| compound | symmetry | case | method | remark | result | observed |
|---|---|---|---|---|---|---|
| Rb | Im-3m | -0.8% biaxial strain in the (001) plane | DFT (PBEsol) | doubtful: the k-mesh, or the interpolation on it, may be too coarse | ab-plane electron-phonon resistivity at 300 K 14.46 μΩ·cm; phonon-limited resistivity along the c axis at 300 K 13.82 μΩ·cm; λ 0.170; electron MFP at 300 K 18.41 nm | unstrained Rb (bcc, Im-3m): resistivity 12.5 μΩ cm (293.15 K), resistivity 11.54 μΩ cm (273 K) |
| ScLaO3 | P-6m2, hexagonal | - | DFT (PBE) | - | C13 42.22 GPa; C33 337.1 GPa; C44 14.51 GPa; Poisson's ratio from the Hill-averaged bulk and shear moduli 0.365; longitudinal wave velocity of the polycrystalline aggregate 6.115 km/s; transverse wave speed c_T in a polycrystalline solid 2.818 km/s | - |